LaFePO (P4/nmm): theory against experiment

Band gap: calculated: r2SCAN 0.09 eV | measured: 0 eV (a metal, no gap)